strontium magnesium tin selenide SrMgSn₂Se₄ (Cmmm), under biaxial strain of +1.5% in the (100) plane | LDA | volume: 25 Å³/atom
Sc₄CoCu₂Ga intermetallic (R-3m), under biaxial strain of +2.4% in the (10-10) plane | HSE06 | calculated band gap: 0.0 eV